Within r²SCAN+rVV10, polar orthorhombic (Pca21) Hf0.5Zr0.5O2 with Al on 6.25% of the cation sites and compensating vacancies on 1.56% of the O sites ((111)-oriented film at +1% epitaxial strain, biaxial, one Hf15Zr15Al2O63 special quasirandom structure, uniform switching in which polar layers become spacers and vice versa) (remark: not checked against measurements) is found to have a ΔE(reversed − initial), same dopant site occupancy of 25.3 meV per formula unit, a Ps along c (ΔP/2) of 40.7 μC cm⁻² and a spontaneous polarisation normal to the film surface, Ps,⊥ of 23.4 μC cm⁻².
Within GGA-PBEsol, polar orthorhombic (Pca21) HfO2 with Lu on 3.12% of the cation sites and Ta on 3.12% of the cation sites (stress-free, one quasi-random Hf30LuTaO64 cell, uniform polarization reversal with the polar and spacer layers swapping roles) (remark: not checked against measurements) is found to have a ΔE(reversed − initial), same dopant site occupancy of 0.1 meV per formula unit and a Ps along c (ΔP/2) of 54.3 μC cm⁻².
polar orthorhombic (Pca21) HfO2 with Y on 12.5% of the cation sites and F on 6.25% of the anion sites (stress-free, one quasi-random Hf28Y4O60F4 cell, uniform polarization reversal with the polar and spacer layers swapping roles) was studied in DFT-LDA (remark: not checked against measurements), where its ΔE(reversed − initial), same dopant site occupancy equals 72.6 meV per formula unit and its Ps along c (ΔP/2) equals 51.5 μC cm⁻².
Within DFT-LDA, polar orthorhombic (Pca21) HfO2 with Sb on 18.8% of the cation sites and compensating vacancies on 4.69% of the O sites (zero stress, single Hf26Sb6O61 SQS cell, homogeneous polarization switching with polar and spacer layers interchanged) (remark: not checked against measurements) is found to have a ΔE(reversed − initial), same dopant site occupancy of 41.8 meV per formula unit and a Ps along c (ΔP/2) of 37.4 μC cm⁻².
Pca2_1 HfO2:(Gd,Ti) with 6.25% Gd and 3.12% Ti on the cation sublattice and 1.56% charge-compensating V_O on the O sublattice (zero stress, single Hf29Gd2TiO63 SQS cell, homogeneous polarization switching with polar and spacer layers interchanged) was studied in r²SCAN (remark: not checked against measurements), where its ΔE(reversed − initial), same dopant site occupancy equals 7.2 meV per formula unit and its Ps along c (ΔP/2) equals 47.4 μC cm⁻².
polar orthorhombic HfO2 (space group Pca2_1) with compensating V_O on 1.56% of O sites and Y on 6.25% of cation sites, the dopants filling adjacent cation planes normal to the b axis in turn (homogeneous switching via polar/spacer layer exchange, stress-free Hf30Y2O63 cell) was studied in GGA-PBEsol (remark: not checked against measurements), where its ΔE(reversed − initial), same dopant site occupancy equals 9.1 meV per formula unit and its Ps along c (ΔP/2) equals 49.9 μC cm⁻².
polar orthorhombic Hf0.5Zr0.5O2 doped with 6.25% Y (cation-site basis) with both compensating (1.56%) and uncompensated (1.56%) vacancies on the O sites (0 GPa, one Hf15Zr15Y2O62 quasirandom supercell, spatially uniform +P to −P switching, tetragonal pathway) was studied in r²SCAN (remark: not checked against measurements), where its ΔE(reversed − initial), same dopant site occupancy equals 13.4 meV per formula unit and its Ps along c (ΔP/2) equals 45.8 μC cm⁻².
polar orthorhombic (Pca21) ZrO2 with Ca on 3.12% of the cation sites and compensating vacancies on 1.56% of the O sites (biaxially strained (+2%) (001) film, single Zr31CaO63 SQS, coherent polarization reversal through the tetragonal structure) was studied in r²SCAN (remark: not checked against measurements; the tetragonal structure is no minimum here, so the path may pass by others), where its ΔE(reversed − initial), same dopant site occupancy equals 9.6 meV per formula unit and its Ps along c (ΔP/2) equals 38.6 μC cm⁻².
Pca2_1 HfO2:(La,Ce) with 6.25% La and 3.12% Ce on the cation sublattice and 1.56% charge-compensating V_O on the O sublattice (zero stress, single Hf29La2CeO63 SQS cell, homogeneous polarization switching with polar and spacer layers interchanged) was studied in GGA-PBEsol (remark: not checked against measurements), where its ΔE(reversed − initial), same dopant site occupancy equals 17.6 meV per formula unit and its Ps along c (ΔP/2) equals 45.6 μC cm⁻².